Calculated properties

Crystal & Space group & Method & Result \\
\hline
film of lutetium monosulfide (100) on cadmium fluoride (111) & - & r2SCAN+rVV10 & closest atomic contact across the interface 2.01 Å; interface dipole (ID) -2.08 eV \\
Hf2V3Si (hafnium vanadium silicide) & P6_3/mmc & GGA-PBEsol & bulk elastic modulus 157 GPa \\
In0.5625Al0.1875Ga0.25As/In0.1875Ga0.8125As0.1875Sb0.8125 heterojunction, coherently strained to (001)-oriented InP & - & HSE06 with spin–orbit coupling & conduction band offset ΔE_c (positive if lower in the first layer) 0.419 eV; valence band offset ΔE_v (positive if lower in the second layer) -0.863 eV; theoretical band gap E_g of the first layer 0.882 eV; theoretical band gap E_g of the second layer 0.438 eV \\
thortveitite-type indium digermanate & C2/m & r²SCAN & magnetic moment per atom 0.00 μ_B/atom \\